Simulation summary

Within HSEsol, AgIn3As2Se2 (P-4m2) is found to have a theoretical minimum direct band gap of 0.44 eV, a ρ_calc of 5.76 g cm⁻³ and a decomposition energy (negative if stable) of 8 meV per atom.
BaY2ZnO5 (Pnma) was studied in HSE, where its theoretical minimum direct band gap equals 4.71 eV.